r²SCAN run on Ir₂Ti₄O (space group Fd3̄m) finished: energy of formation = -1.4 eV/atom
r²SCAN run on AlTa₆Si (space group Pm3̄) finished: energy of formation = -0.2 eV/atom
r²SCAN run on Ti₂NpO₆ (space group C2/m) finished: energy of formation = -3.5 eV/atom
r²SCAN run on VNb₃Ta₄ (space group P4/mmm) finished: energy of formation = 0.0 eV/atom